Computed values

Compound; Method; Work of separation [J/m²]; Shortest distance across [Å]; Interface dipole [eV]
film of orthorhombic Sc2S3 (001) on cubic Bi2Sn2O7 (110); r2SCAN+rVV10; 0.812; 2.06; -0.0179
film of α-ZnAl2S4 (110) on cubic GaAs (110); r2SCAN+rVV10; 0.560; 2.40; -0.0512